Computed values

compound	symmetry	system	theory	result
CuAgZnGeS4	I-4, No. 82	+1.12% shear strain between [110] and [001]	PET-OMAD-S (machine-learned potential)	E_strain 0.297 meV/atom; tangential stress 0.428 GPa
barium carbide BaC2	C2/c, No. 15	-	vdW-DF3-opt1	calculated E_gap 1.95 eV